Task: estimate the r²SCAN+rVV10 and r²SCAN result for zirconium disulfide (P63mc, hexagonal) (remark: signs depend on the cell's orientation).
Answer: d15 -9.9 pC/N, d31 0.2 pC/N and d33 0.2 pC/N

Q: What does r²SCAN give for lanthanum disilicate (P1, triclinic)?
A: The vibrational frequency with the highest IR intensity is 964 cm-1, the IR intensity of the most intense mode is 697 km/mol, the total infrared absorption intensity is 9115 km/mol and the maximum polar-mode LO frequency ω_LO is 1060 cm-1.

In the lab, P2O5 (Fdd2) shows a refractive index of 1.578 (orthorhombic, at 589 nm, middle principal value, metastable phase) and a refractive index of 1.545 (O-form, orthorhombic, at 589 nm, least principal value).
Q: What does r²SCAN give for O-form phosphorus pentoxide?
A: The n_a is 1.568, the n_b is 1.579 and the refractive index for light polarized along the c axis is 1.534.

Task: estimate the r²SCAN and r²SCAN+rVV10 result for TlErS2 (R-3m, rhombohedral).
Answer: static dielectric constant κ 22.0

Task: estimate the r²SCAN result for Li4SrBi2 (R-3m).
Answer: isochoric specific heat capacity (298 K) 0.298 kJ/(kg K)

Task: estimate the r²SCAN+rVV10 result for α-tin monoxide (at 300 K) (remark: Its ground state's k-mesh showed a gap that its calculated bands lack, so these runs had an insulator's smearing and k-points, and their numbers may be far off).
Answer: median phonon mean free path for heat conduction 28 nm, median velocity of the phonons responsible for heat conduction 2.4 km s⁻¹ and median phonon scattering time for heat-carrying modes 12 ps

Task: estimate the r²SCAN with spin–orbit coupling result for holes in Cu4Mo5O17 (P-1) (remark: The undoped crystal's own electrons and holes change the coefficient by 10 μV/K or more up to 10¹⁸ per cm³ at 600 K and up to 10²⁰ at 900 K, and the second set's often at heavier doping and lower temperature too. Those values, of which some even have their sign reversed, hang on the gap, and on giving electrons and holes the same relaxation time. r2SCAN usually makes a gap too narrow. HSE06 gives these bands a gap of 1.66 eV; The holes are so heavy that they may hop rather than move in bands, which the calculation assumes).
Answer: peak relaxation-time-normalized power factor at 300 K 2.7 ×10¹⁰ W/(m K² s), peak relaxation-time-normalized power factor at 600 K 2.9 ×10¹⁰ W/(m K² s) and peak relaxation-time-normalized power factor at 900 K 2.9 ×10¹⁰ W/(m K² s)

Task: estimate the r²SCAN result for SrPd3O6 (Cmmm, orthorhombic).
Answer: per-axis rms displacement of Sr atoms from equilibrium at 0 K 0.039 Å, per-axis rms displacement of Pd atoms from equilibrium at 0 K 0.030 Å and per-axis rms displacement of O atoms from equilibrium at 0 K 0.051 Å

Task: estimate the HSE06 result for Sr2CrWO6 (I4/mmm, tetragonal).
Answer: high-frequency relative permittivity 4.92, optical index n 2.22, birefringence Δn 0.015, sub-bandgap reflectance 0.143 and electronic dipole polarizability 16.5 Å³ per formula unit

Q: What does r²SCAN+U give for CoPtRuO6 (P-31c)?
A: The per-axis rms displacement of Co atoms from equilibrium at 298 K is 0.071 Å, the per-axis rms displacement of Pt atoms from equilibrium at 298 K is 0.058 Å, the per-axis rms displacement of Ru atoms from equilibrium at 298 K is 0.062 Å and the per-axis rms displacement of O atoms from equilibrium at 298 K is 0.077 Å.

Task: estimate the r²SCAN result for BaCaSi (Pnma, orthorhombic).
Answer: vibrational frequency with the highest IR intensity 198 cm-1, IR intensity of the most intense mode 582 km/mol, total infrared absorption intensity 2228 km/mol and maximum polar-mode LO frequency ω_LO 254 cm-1

Q: What does r²SCAN with spin–orbit coupling give for ZnAl4As4Se (R3m, rhombohedral)?
A: The 900 K conductivity-to-relaxation-time ratio (undoped) is 0.00014 ×10¹⁸ per Ω m s.